Calculated properties

r2SCAN+rVV10 predicts that polar orthorhombic (Pca21) ZrO2 with Ce on 6.25% of the cation sites ((001) film at -2% biaxial strain, one quasi-random Zr30Ce2O64 cell, uniform polarization reversal with the polar and spacer layers swapping roles) (remark: this method missed its lab check; real films switch at far lower fields) has an E$_c$,int from the path's maximum slope, forward direction of 9.1 MV/cm and an intrinsic E$_c$ from the steepest slope of the path (backward) of 9.1 MV/cm.
DFT-r2SCAN predicts that ferroelectric orthorhombic (Pca2_1) Hf$_{0.75}$Zr$_{0.25}$O$_2$ with 1.56% uncompensated oxygen vacancies (per O site) (stress-free, one quasi-random Hf24Zr8O63 cell, uniform polarization reversal with oxygen crossing the cation planes, through Pbcm) (remark: the same calculation in r2SCAN+rVV10 missed its lab check; real films switch at far lower fields) has an E$_c$,int from the path's maximum slope, forward direction of 17.1 MV/cm and an intrinsic E$_c$ from the steepest slope of the path (backward) of 17.1 MV/cm.
DFT (LDA) gives polar orthorhombic (Pca21) HfO$_2$ with Al on 6.25% of the cation sites and F on 3.12% of the anion sites (stress-free, one quasi-random Hf30Al2O62F2 cell, uniform polarization reversal through the tetragonal structure) (remark: the same calculation in r2SCAN+rVV10 missed its lab check; the tetragonal structure is distorted; real films switch at far lower fields) an E$_c$,int from the path's maximum slope, forward direction of 15.9 MV/cm and an intrinsic E$_c$ from the steepest slope of the path (backward) of 17.7 MV/cm.
DFT-PBEsol predicts that wurtzite GaN with Y on 25% of the cation sites (stress-free, one quasi-random Ga36Y12N48 cell, uniform polarization reversal through the layered hexagonal structure) (remark: the same calculation in r2SCAN+rVV10 missed its lab check; real films switch at far lower fields) has an E$_c$,int from the path's maximum slope, forward direction of 26.1 MV/cm and an intrinsic E$_c$ from the steepest slope of the path (backward) of 24.6 MV/cm.